## GeSi2O6 in C2
AM05 results
electron band mass: 0.53 m0

## hexagonal CdSiS$_2$ in #187
LDA results
Hill shear modulus: 14.87 GPa
E$_{Hill}$: 41.44 GPa
single-crystal elastic constant C11: 82.38 GPa
single-crystal elastic constant C12: 74.23 GPa
single-crystal elastic constant C13: 30.91 GPa
single-crystal elastic constant C33: 147.9 GPa

## monoclinic Ti$_4$CN$_3$ in #12
GFN1-xTB (tight binding) results
remark: without LO-TO splitting
top zone-centre optical mode: 538 cm-1

## monoclinic GaB$_4$P$_5$ in #8
GGA-PBE results
crystal density: 3.355 g/cc
nearest-neighbor distance averaged over all atoms: 2.009 angstrom
unit-cell parameter a: 11.08 angstrom
b: 3.324 angstrom
length of lattice vector c: 8.223 angstrom
conventional unit cell angle β: 118.9 degrees